* CAsOF7 (Cm, No. 8): HSE06 hybrid DFT computed band gap 7.74 eV
* HfTa3C4 (Pm-3m): r2SCAN meta-GGA computed band gap 0.00 eV